First-principles data

Q: What does DFT-r2SCAN give for PtTeSe (P3m1, #156)?
A: The theoretical band gap E_g is 0.00 eV.

Task: estimate the DFT-PBE result for In2Al2As2SbP (Pm) (-2% biaxial strain in the (100) plane).
Answer: a 6.131 Å, cell parameter along the b axis 4.166 Å, lattice parameter c 8.340 Å, mass density 4.570 g/cm3, mean distance to the closest neighbouring atom 2.509 Å and shortest bond length from P to its first coordination sphere 2.400 Å

Q: What does PET-OMat-S (machine-learned potential) give for Al2TiLa3O9 (P4/mmm, #123) (+2% biaxial strain parallel to (001))?
A: The energy difference ΔE with respect to the unstrained lattice is 9.420 meV atom⁻¹ and the mean biaxial stress (tension positive) is 6.280 GPa.

Task: estimate the SevenNet-l3i5 (machine-learned potential) result for AlGa2In2Sb5 (Imm2, #44) (ε_biax = +3% in the (001) plane, all other strains zero).
Answer: energy difference ΔE with respect to the unstrained lattice 13.45 meV atom⁻¹ and mean biaxial stress (tension positive) 2.113 GPa

Q: What does DFT-PBEsol give for AlScLa2O6 (I4/m, #87) (+0.5% biaxial strain parallel to (100))?
A: The lattice parameter c is 7.891 Å, the mass density is 6.207 g/cm3, the mean distance to the closest neighbouring atom is 2.035 Å, the shortest bond length from Sc to its first coordination sphere is 2.051 Å, the largest Sc–ligand distance in the first coordination shell is 2.074 Å and the strain perpendicular to the (100) plane is -0.380 %.

Task: estimate the DFT (LDA) result for Cr2PbSiO6 (P4mm, #99) (same cell size and shape as PbCr2GeO6).
Answer: N(E) within ~0.2 eV of E_F 0.387 states/eV per atom, DOS spin polarization near E_F 98.73 % and largest atomic spin magnetic moment 2.110 μ_B

Q: What does DFT-PBE give for Sn2PbBaO6 (P4/mmm, #123)?
A: The CBM effective mass is 0.20 m_e.

Task: estimate the optB88-vdW result for ZnMgO2 (P-4m2, #115) (-1.2% biaxial strain parallel to (001)).
Answer: CBM effective mass 0.26 m_e

Task: estimate the TPSS result for ReMoS2Se2 (Pm, #6) (remark: doubtful: it includes the strain energy of another functional's geometry).
Answer: ΔH_f -0.49 eV per atom

Q: What does PET-MAD-S 1.6 (machine-learned potential) give for Al5In2As7 (I-4m2, #119)?
A: The ΔH_f is -0.54 eV per atom.

Q: What does DFT-PBE give for Sc2MnSe4 (Fd-3m)?
A: The ΔH_f is -1.35 eV per atom.

Q: What does DFT (LDA) give for LiCl (I4/mmm, #139)?
A: The ΔH_f is -1.97 eV per atom.
In experiments on LiCl (cubic, Fm-3m), the formation enthalpy is -408.4 kJ/mol (298 K).

Q: What does PET-MAD-S 1.6 (machine-learned potential) give for AlGa2In2As5 (R3m, #160) (uniaxial [1-100] strain of -1%)?
A: The energy difference ΔE with respect to the unstrained lattice is 0.622 meV atom⁻¹ and the σ (uniaxial, tension positive) is -0.834 GPa.

Task: estimate the MACE-MPA-0 (machine-learned potential) result for PdCoGe (P3m1, #156).
Answer: Hill-averaged shear modulus G_H 34.02 GPa, modulus of elasticity (Hill average) 93.89 GPa, C11 156.6 GPa, C12 106.1 GPa, C13 105.9 GPa and C33 252.5 GPa

Q: What does PBE0 give for BaSrTi2O6 (Imm2)?
A: The theoretical band gap E_g is 4.32 eV.
As measured, Ba0.5Sr0.5TiO3 (alloy, Pm-3m) has an optical gap of 3.96 eV (film).

Q: What does PW91 give for L12 In3Sc?
A: The Hill-averaged shear modulus G_H is 20.84 GPa, the modulus of elasticity (Hill average) is 55.59 GPa, the C11 is 85.77 GPa, the C12 is 40.62 GPa, the C44 is 19.76 GPa and the polycrystalline Poisson's ratio ν (Hill average) is 0.334.